Formula	Case	Method	Remark	log10(k$_∞$/cm³ molecule⁻¹ s⁻¹) at 100 °C	log10(k$_∞$/cm³ molecule⁻¹ s⁻¹) at 200 °C	log10(k$_∞$/cm³ molecule⁻¹ s⁻¹) at 300 °C	log10(k$_∞$/cm³ molecule⁻¹ s⁻¹) at 400 °C
gas-phase ligand-exchange reaction WO$_2$(CH$_3$)Cl + Al(CH$_3$)$_3$ → WO$_2$(CH$_3$)$_2$ + Al(CH$_3$)$_2$Cl	-	transition-state theory with Eckart tunneling on PBE0-D3(BJ)//ωB97X-D3(BJ)	not checked against measurements; overstated, as the saddle lies below the reactants; the pair may be trapped as a complex	-9.8	-10.9	-11.8	-12.3
the gas-phase silylation MoO2(acac)2 + SiHCl3 → MoO2(SiCl3)(acac) + Hacac	Hacac: acetylacetone (enol), acac: acetylacetonate	transition-state theory with Eckart tunneling on PBE0-D3(BJ)//ωB97X-D3(BJ)	not checked against measurements; a far lower saddle may exist; another path may be far faster	-39.8	-34.8	-31.5	-29.2
gas-phase silylation reaction WO$_2$Cl$_2$ + SiH$_2$Cl$_2$ → WO$_2$(SiHCl$_2$)Cl + HCl	-	transition-state theory with Eckart tunneling on r2SCAN-D4//ωB97X-D3(BJ)	not checked against measurements	-37.5	-32.7	-29.5	-27.3
the gas-phase ligand exchange TiH3I + SiH4 → TiH4 + SiH3I	-	transition-state theory with Eckart tunneling on PBE0-D3(BJ)//ωB97X-D3(BJ)	not checked against measurements	-26.5	-22.9	-20.5	-18.9